Calculated properties

Compound, Symmetry, Case, Functional, Remark, Result, observed
CsLa12Zn6Ge5AsO13, "Pm, monoclinic", -, r2SCAN, -, ΔEf -2.38 eV per atom, -
(11-21)-oriented hexagonal CoNiP surface, "P-62m, hexagonal", NSP calculation, r2SCAN, -, surface energy 1.91 J/m², -
Hf2ON2, "Ibca, orthorhombic", -, r2SCAN, -, ΔEf -2.46 eV per atom, -
CaVSiO4, Pnma, -, r2SCAN, -, density ρ 3.50 g cm⁻³; formation energy with respect to competing phases 30 meV atom⁻¹; cohesive energy 6.23 eV per atom, -
pyrophanite (MnTiO3), R-3, -, r2SCAN+U, -, magnetization M 0.00 μ_B/atom, -
AlTi36N40, "P4, tetragonal", -, r2SCAN, -, density ρ 5.14 g cm⁻³; formation energy with respect to competing phases 12 meV atom⁻¹; cohesive energy 6.60 eV per atom; D(EF) 0.29 per eV per atom, -
BaLuAgTe3, "Cmcm, orthorhombic", -, r2SCAN+rVV10, -, calculated E_gap 0.99 eV, -
CsSbTeSe, "R3m, rhombohedral", -, r2SCAN+rVV10, -, density ρ 5.41 g cm⁻³; formation energy with respect to competing phases 46 meV atom⁻¹; cohesive energy 2.89 eV per atom, -
CsYSc3Ru3Sn, "I-4m2, tetragonal", -, r2SCAN, -, magnetization M 0.00 μ_B/atom, -
Sr3B2N4, "I4/mmm, tetragonal", -, r2SCAN, -, volume 16.3 A^3/atom, -
NiIn8Te6, "Fm-3m, cubic", -, r2SCAN, -, volume 32.1 A^3/atom, -
Pb5Bi4Te5, "Imm2, orthorhombic", NSP calculation, r2SCAN+rVV10, -, volume 34.5 A^3/atom, -
CuReO4 (copper(I) perrhenate), "P2_1/c, monoclinic", -, r2SCAN+U+rVV10, -, magnetization M 0.00 μ_B/atom, -
CsNb16Si4Te8Se8, "P4/m, tetragonal", -, r2SCAN+rVV10, -, magnetization M 0.00 μ_B/atom, -
Mg2Al2GeTe3, "P2_1, monoclinic", -, a search for surface states (r2SCAN), may differ on a face or cut of like energy, calculated total in-gap energy width of surface states 0.00 eV; calculated band gap narrowing due to occupied surface states 0.00 eV; calculated extent of unoccupied surface states into the band gap 0.00 eV, -
ZnS, R3m, (10-14) surface, r2SCAN, may be polar, surface energy 1.04 J/m², -
Zr4BN, "Cmmm, orthorhombic", -, r2SCAN, -, bulk modulus 153 GPa, -
K16B8O21, "P1, triclinic", -, HSE06, -, magnetization M 0.00 μ_B/atom, -
GeSi11C12, Pm, (010) surface, "HSE06, as a correction to r2SCAN+rVV10", -, ionization potential from the HSE06 hybrid functional 6.22 eV; electron affinity (EA) from the HSE06 hybrid functional 3.15 eV, -
(331)-oriented antifluorite dirubidium selenide surface, "Fm-3m, cubic", -, r2SCAN+rVV10, -, surface energy 0.27 J/m², -
Ba24Co7O36(CO4), "P-4m2, tetragonal", -, r2SCAN+U, -, volume 17.0 A^3/atom, -
wurtzite InSb, P63mc, -, r2SCAN+rVV10, -, density ρ 5.67 g cm⁻³; formation energy with respect to competing phases 9 meV atom⁻¹; cohesive energy 2.91 eV per atom, "InSb (zincblende, F-43m): density = 5780 kg/m³ (298 K), cohesive energy = 128 kcal/mol"
KNa(HNO3)4(NO3)2, "P1, triclinic", -, r2SCAN+rVV10, -, magnetization M 0.00 μ_B/atom, -
Ag2S (silver(I) sulfide), "Cmcm, orthorhombic", -, r2SCANh, -, calculated minimum direct band gap 2.19 eV; calculated band gap with SOC 2.17 eV; density ρ 6.66 g cm⁻³, "Ag2S (P21/c): density = 7.3 g/cm³ (293 to 298 K); Ag2S (monoclinic, P21/c): band gap = 1.0 eV; Ag2S (α): band gap = 1.0 eV (approximate)"